Computed values

[rev-vdW-DF2] bare rutile TiO2(110), ordered monolayer of the alcohol C12H26O (R-OH → RO* + H*, R = dodecyl, H* on a surface anion), 5.23 molecules per nm², 2 per cell (remark: this kind of calculation missed its lab check; sensitive to the slab's thickness; such tilts were far too large; not every molecule is bonded to the surface; protons moved, so the layer isn't quite the equation's product): average tail tilt angle from the surface normal = 26.5 °